formula  case  functional  remark  result
cleavage of the Si–N bond in the silicon nitride model cluster Si(NHSiH3)(OH)2-NHSiH3 by aqueous OH⁻ in the presence of N(CH3)4⁺  associative mechanism, 3 additional explicit waters, preformed etchant complex at 1 mol/L  ωB97M-V/SMD//B3LYP-D4  this method missed its lab check  E_el(reactant complex) − E_el(separated reactants) -85.5 kJ mol⁻¹; electronic energy of the Si–O bond-forming first transition state with respect to the separated reactants -36.1 kJ mol⁻¹; electronic energy of the first intermediate (adduct) relative to the separated reactants -81.7 kJ mol⁻¹; E_el(TS2, H transfer) − E_el(separated reactants) -36.0 kJ mol⁻¹; electronic energy of the second intermediate (adduct) relative to the isolated reactants -52.7 kJ mol⁻¹; electronic energy of TS3 (Si–N bond cleavage and H transfer) relative to separated reactants -51.7 kJ mol⁻¹
cleavage of the Ta–O bond by aqueous OH⁻ in the TaO(OH)2-OTaO(OH)2 cluster model of Ta2O5  extra explicit H2O: 2, etchant: 1 mol/L, reaction type: hydrolysis  ωB97M-V/SMD//B3LYP-D4  this method missed its lab check; includes the metal's uptake of water; the metal may hold too few waters; forms with a further bridge, which can be much lower, were left out  E_el(reactant complex) − E_el(separated reactants) -208.3 kJ mol⁻¹; electronic energy of the transition state relative to the separated reactants (Ta-O breaks and H transfer) -157.4 kJ/mol; relative electronic energy of the product complex (separated reactants set to zero) -150.0 kJ mol⁻¹
HF2⁻-driven scission of the Ge–O bond of Ge(GeH3)3–OGeH3, a cluster model of native germanium oxide, in aqueous solution  with 3 extra explicit water molecules and 1 M etchant, via an associative route  ωB97M-V/SMD//B3LYP-D4  this method missed its lab check  E_el(reactant complex) − E_el(separated reactants) -40.2 kJ mol⁻¹; electronic energy of the adduct intermediate relative to the separated reactants -24.5 kJ mol⁻¹; electronic energy of the second transition state relative to the separated reactants (Ge-F forms, Ge-O breaks and H transfer) -1.7 kJ/mol; relative electronic energy of the product complex (separated reactants set to zero) -53.4 kJ mol⁻¹
aqueous cleavage of the Si-C bond of Si(OH)2F-CH2SiH3 (a cluster model of SiC or SiCO) by water (helped by ethylenediamine)  with 3 extra explicit water molecules and 1 M etchant, via an associative route  ωB97M-V/SMD//B3LYP-D4  this method missed its lab check  E_el(reactant complex) − E_el(separated reactants) -64.4 kJ mol⁻¹; electronic energy change from the isolated reactants to the first TS (silicon–oxygen bond formation and 2 hydrogen transfers) -21.7 kJ mol⁻¹; electronic energy of the adduct intermediate relative to the separated reactants -51.6 kJ mol⁻¹; electronic energy of the second transition state (Si–C bond breaking with 2 hydrogen transfers) with respect to the isolated reactants 54.8 kJ mol⁻¹; relative electronic energy of the product complex (separated reactants set to zero) -145.7 kJ mol⁻¹
OH⁻-driven aqueous cleavage of the Si-N bond in the Si-rich SiN_x model cluster Si(SiH3)3-NHSiH3  with 3 extra explicit water molecules and 1 M etchant, via an associative route  ωB97M-V/SMD//B3LYP-D4  this method missed its lab check  E_el(reactant complex) − E_el(separated reactants) -31.7 kJ mol⁻¹; electronic energy of the Si–O bond-forming first transition state with respect to the separated reactants -37.0 kJ mol⁻¹; electronic energy of the adduct intermediate relative to the separated reactants -60.5 kJ mol⁻¹; electronic energy ΔE_el of the second TS (H transfer with rupture of the Si–N bond) referenced to the infinitely separated reactants -10.1 kJ mol⁻¹; relative electronic energy of the product complex (separated reactants set to zero) -90.4 kJ mol⁻¹
neutral Ti–O bond hydrolysis in Ti(OH)3–OTi(OH)3 (TiO2 cluster model) in water  etchant at 1 mol/L, no additional explicit waters, hydrolysis path  ωB97M-V/SMD//B3LYP-D4  this method missed its lab check; includes the metal's uptake of water; the metal may hold too few waters; forms with a further bridge, which can be much lower, were left out  E_el(reactant complex) − E_el(separated reactants) -25.7 kJ mol⁻¹; ZPE-uncorrected electronic energy of the Ti–O scission saddle point relative to the separated-reactant limit 10.0 kJ mol⁻¹; relative electronic energy of the product complex (separated reactants set to zero) -1.0 kJ mol⁻¹
aqueous cleavage of the Si-H bond of Si-H at a corner of a ten-atom cage cut from silicon and capped with H, as on a (111) face (a cluster model of silicon) by water (helped by NH3)  with 3 extra explicit water molecules and 1 M etchant, via an associative route  ωB97M-V/SMD//B3LYP-D4  this method missed its lab check  E_el(reactant complex) − E_el(separated reactants) -27.6 kJ mol⁻¹; TS1 electronic energy relative to infinitely separated reactants (Si-O bond forming, H transferring) 22.4 kJ mol⁻¹; electronic energy of the first intermediate (adduct) relative to the separated reactants -2.8 kJ mol⁻¹; second-step (Si–H bond scission) transition-state electronic energy relative to the reactants at infinite separation 62.8 kJ mol⁻¹; electronic energy of the post-cleavage intermediate Int2 (new ligand on the central atom) relative to the separated-reactant asymptote 46.9 kJ mol⁻¹; ΔE(TS3, H transfer) relative to isolated reactants 53.5 kJ mol⁻¹
hafnium silicate model compound SiF3-OHf(OH)3 undergoing Si–O rupture through acidic hydrolysis with H3O⁺ in aqueous medium  with 3 extra explicit water molecules and 1 M etchant, via an associative route  ωB97M-V/SMD//B3LYP-D4  this method missed its lab check; includes the metal's uptake of water; the metal may hold too few waters; forms with a further bridge, which can be much lower, were left out  E_el(reactant complex) − E_el(separated reactants) -142.2 kJ mol⁻¹; TS1 electronic energy relative to infinitely separated reactants (Si-O bond forming, H transferring) -113.3 kJ mol⁻¹; electronic energy of the first intermediate (adduct) relative to the separated reactants -134.4 kJ mol⁻¹; ΔE(TS2, 2 H transfers) relative to separated reactants -91.5 kJ mol⁻¹; electronic energy of the second intermediate (adduct) relative to the isolated reactants -125.7 kJ mol⁻¹; electronic energy ΔE of the third TS (rupture of the Si–O bond) measured from the isolated reactants -94.1 kJ mol⁻¹
aqueous oxidation of the Si-H bond of Si-H on the dimer of a nine-atom cage cut from Si(100) and capped with H (a cluster model of silicon) by peracetic acid with HF  +3 explicit H2O, [preassociated etchant] = 1 M, one-step oxidation  ωB97M-V/SMD//B3LYP-D4  this method missed its lab check  E_el(reactant complex) − E_el(separated reactants) -30.3 kJ mol⁻¹; electronic energy of the transition state relative to the separated reactants (Si-O forms, H-O forms, Si-H breaks, O-O breaks and 4 H transfers) 85.4 kJ/mol; relative electronic energy of the product complex (separated reactants set to zero) -450.4 kJ mol⁻¹
cleavage of the Si–N bond by aqueous OH⁻ in the SiF3-NHCH3 cluster model of SiCN  with 3 extra explicit water molecules and 1 M etchant, via an associative route  ωB97M-V/SMD//B3LYP-D4  this method missed its lab check  E_el(reactant complex) − E_el(separated reactants) -22.1 kJ mol⁻¹; electronic energy of the Si–O bond-forming first transition state with respect to the separated reactants -24.7 kJ mol⁻¹; electronic energy of the first intermediate (adduct) relative to the separated reactants -53.7 kJ mol⁻¹; ΔE(TS2, 2 H transfers) relative to separated reactants -52.3 kJ mol⁻¹; electronic energy of the second intermediate (adduct) relative to the isolated reactants -150.0 kJ mol⁻¹; ΔE(TS3) vs. separated reactants (3 H transfers) -91.9 kJ mol⁻¹
oxidation of the Si-Si bond in the silicon cluster model Si(SiH3)F2-SiH3 by H2O2 in aqueous solution  6 additional explicit water molecules, 1 M etchant, stepwise oxidation  ωB97M-V/SMD//B3LYP-D4  this method missed its lab check  E_el(reactant complex) − E_el(separated reactants) -31.9 kJ mol⁻¹; TS1 electronic energy relative to infinitely separated reactants (Si-O bond forming, H transferring) -24.8 kJ mol⁻¹; electronic energy of the adduct intermediate relative to the separated reactants -30.2 kJ mol⁻¹; electronic energy of the second transition state relative to the separated reactants (Si-O forms, Si-Si breaks, O-O breaks and 2 H transfers) 6.8 kJ/mol; relative electronic energy of the product complex (separated reactants set to zero) -583.4 kJ mol⁻¹
the aqueous oxidation of the Si-Si bond of Si(SiH3)(OH)2-SiH3 (a cluster model of silicon) by HO2⁻  4 further explicit waters, etchant at 1 mol/L, multistep oxidation  ωB97M-V/SMD//B3LYP-D4  this method missed its lab check  E_el(reactant complex) − E_el(separated reactants) -72.1 kJ mol⁻¹; electronic energy of the Si–O bond-forming first transition state with respect to the separated reactants -53.2 kJ mol⁻¹; electronic energy of the adduct intermediate relative to the separated reactants -67.4 kJ mol⁻¹; TS2 electronic energy relative to the reactant asymptote, concerted Si-O formation, Si-Si and O-O cleavage with H transfer -52.6 kJ mol⁻¹; relative electronic energy of the product complex (separated reactants set to zero) -621.4 kJ mol⁻¹
wet-etch step in which H3PO4 in water breaks the Si-O bond of the SiO2 cluster model SiF3-OSi(OH)3  with 4 extra explicit water molecules and 1 M etchant, via an associative route  ωB97M-V/SMD//B3LYP-D4  this method missed its lab check  E_el(reactant complex) − E_el(separated reactants) -53.2 kJ mol⁻¹; electronic energy of the Si–O bond-forming first transition state with respect to the separated reactants -49.0 kJ mol⁻¹; electronic energy of the first intermediate (adduct) relative to the separated reactants -68.5 kJ mol⁻¹; TS2 electronic energy referenced to the free reactants (Si-O bond-forming step) -46.3 kJ mol⁻¹; electronic energy of the second intermediate (adduct) relative to the isolated reactants -67.2 kJ mol⁻¹; ΔE(TS3, H transfer) relative to isolated reactants -50.6 kJ mol⁻¹
hydrolysis of the Si–N linkage of the SiF2-NH moiety in a ring-shaped silicon nitride model cluster, SiF2NH(SiH2NH)3, in water with H3O⁺ acting as the acid  with 3 extra explicit water molecules and 1 M etchant, via an associative route  ωB97M-V/SMD//B3LYP-D4  this method missed its lab check  E_el(reactant complex) − E_el(separated reactants) -35.2 kJ mol⁻¹; electronic energy of the Si–O bond-forming first transition state with respect to the separated reactants -9.7 kJ mol⁻¹; electronic energy of the first intermediate (adduct) relative to the separated reactants -50.9 kJ mol⁻¹; E_el(TS2, H transfer) − E_el(separated reactants) -49.0 kJ mol⁻¹; electronic energy of the second intermediate (adduct) relative to the isolated reactants -77.1 kJ mol⁻¹; electronic energy ΔE of the third TS (rupture of the Si–N bond) measured from the isolated reactants -59.2 kJ mol⁻¹
aqueous oxidation of the Si-H bond of SiH-H on an edge of a ten-atom cage cut from silicon and capped with H, as on a (100) face (a cluster model of silicon) by peracetic acid with HF  +3 explicit H2O, [preassociated etchant] = 1 M, one-step oxidation  ωB97M-V/SMD//B3LYP-D4  this method missed its lab check  E_el(reactant complex) − E_el(separated reactants) -25.4 kJ mol⁻¹; electronic energy of the transition state relative to the separated reactants (Si-O forms, H-O forms, Si-H breaks, O-O breaks and 4 H transfers) 84.8 kJ/mol; relative electronic energy of the product complex (separated reactants set to zero) -462.2 kJ mol⁻¹
Si–O bond cleavage in the silicon oxynitride cluster model Si(NH2)3-OSiH3 by H3PO4 together with H3O⁺ in aqueous solution  associative mechanism, 3 additional explicit waters, preformed etchant complex at 1 mol/L  ωB97M-V/SMD//B3LYP-D4  this method missed its lab check  E_el(reactant complex) − E_el(separated reactants) -102.6 kJ mol⁻¹; electronic energy of the Si–O bond-forming first transition state with respect to the separated reactants -87.1 kJ mol⁻¹; electronic energy of the first intermediate (adduct) relative to the separated reactants -189.8 kJ mol⁻¹; ΔE(TS2, 2 H transfers) relative to separated reactants -161.7 kJ mol⁻¹; electronic energy of the second intermediate (adduct) relative to the isolated reactants -184.1 kJ mol⁻¹; electronic energy of the third TS with respect to the isolated reactants, Si-O bond forming coupled with H transfer -165.4 kJ mol⁻¹
cleavage by aqueous H3PO4 of the Si-O bond of the SiF2-O unit in cyclic SiF2O(SiH2O) (a model cluster for strained SiO2)  with 3 extra explicit water molecules and 1 M etchant, via an associative route  ωB97M-V/SMD//B3LYP-D4  this method missed its lab check  E_el(reactant complex) − E_el(separated reactants) -29.6 kJ mol⁻¹; electronic energy of the first intermediate (adduct) relative to the separated reactants -73.5 kJ mol⁻¹; ΔE(TS2, 2 H transfers) relative to separated reactants -53.6 kJ mol⁻¹; electronic energy of the second intermediate (adduct) relative to the isolated reactants -85.5 kJ mol⁻¹; electronic energy of the third TS with respect to the isolated reactants, Si-O bond forming coupled with H transfer -45.9 kJ mol⁻¹; electronic energy of the third intermediate (an adduct) with respect to the isolated reactants -87.6 kJ mol⁻¹
the aqueous cleavage of the Si-O bond of Si(C2H5)(CH3)2-OSiH3 (a cluster model of a silylated oxide or low-k film) by HF2⁻  3 further explicit waters, etchant at 1 mol/L, associative path  ωB97M-V/SMD//B3LYP-D4  this method missed its lab check  E_el(reactant complex) − E_el(separated reactants) -27.6 kJ mol⁻¹; electronic energy of the Si–F bond-forming first transition state with respect to the separated reactants 21.5 kJ mol⁻¹; electronic energy of the adduct intermediate relative to the separated reactants 15.6 kJ mol⁻¹; electronic energy ΔE_el of the second TS (H transfer with rupture of the Si–O bond) referenced to the infinitely separated reactants 23.7 kJ mol⁻¹; relative electronic energy of the product complex (separated reactants set to zero) -31.6 kJ mol⁻¹
the aqueous cleavage of the Si-N bond of Si(NH2)(OH)2-NHSiH3 (a cluster model of silicon nitride) by HF with HCl  3 further explicit waters, etchant at 1 mol/L, its parts already together, associative path  ωB97M-V/SMD//B3LYP-D4  this method missed its lab check  E_el(reactant complex) − E_el(separated reactants) -103.9 kJ mol⁻¹; TS1 electronic energy relative to infinitely separated reactants (Si-F bond forming, H transferring) -90.4 kJ mol⁻¹; electronic energy of the first intermediate (adduct) relative to the separated reactants -140.5 kJ mol⁻¹; E_el(TS2, H transfer) − E_el(separated reactants) -133.1 kJ mol⁻¹; electronic energy of the second intermediate (adduct) relative to the isolated reactants -173.4 kJ mol⁻¹; relative electronic energy of the product complex (separated reactants set to zero) -200.3 kJ mol⁻¹
Si nitride Si-N bond cleavage by OH⁻ (Si(OH)3-NH2 cluster, aqueous phase)  with 2 extra explicit water molecules and 1 M etchant, via an associative route  ωB97M-V/SMD//B3LYP-D4  this method missed its lab check  E_el(reactant complex) − E_el(separated reactants) -77.5 kJ mol⁻¹; electronic energy of the Si–O bond-forming first transition state with respect to the separated reactants -27.0 kJ mol⁻¹; electronic energy of the first intermediate (adduct) relative to the separated reactants -69.7 kJ mol⁻¹; E_el(TS2, H transfer) − E_el(separated reactants) -46.3 kJ mol⁻¹; electronic energy of the second intermediate (adduct) relative to the isolated reactants -75.6 kJ mol⁻¹; ΔE(TS3, H transfer) relative to isolated reactants -69.1 kJ mol⁻¹
wet-etch step in which H3PO4 in water breaks the Ti-O bond of the TiO2 cluster model Ti(OH)3-OTi(OH)3  no extra explicit waters, [etchant] = 1 mol/L, route where the incoming group first coordinates the metal  ωB97M-V/SMD//B3LYP-D4  this method missed its lab check; includes the metal's uptake of water; the metal may hold too few waters; forms with a further bridge, which can be much lower, were left out  E_el(reactant complex) − E_el(separated reactants) -73.5 kJ mol⁻¹; electronic energy of the Ti–O bond-forming first transition state with respect to the separated reactants -68.5 kJ mol⁻¹; electronic energy of the first intermediate (bond intact, new non-water ligand on the metal) relative to the separated reactants -95.6 kJ mol⁻¹; TS2 electronic energy referenced to the free reactants (Ti-O bond-forming step) -80.9 kJ mol⁻¹; relative electronic energy of intermediate 2 with the bond uncleaved and a new ligand other than water at the metal center (separated reactants = 0) -116.3 kJ mol⁻¹; electronic energy ΔE of the third TS (rupture of the Ti–O bond) measured from the isolated reactants -57.7 kJ mol⁻¹